We ran TASK on LaTeBr in Pmmn and found that its calculated direct–fundamental bandgap difference (TASK) is 0.29 eV. When antifluorite dipotassium hexachloroplatinate is calculated with TASK, the calculated direct–fundamental bandgap difference (TASK) is 0.00 eV.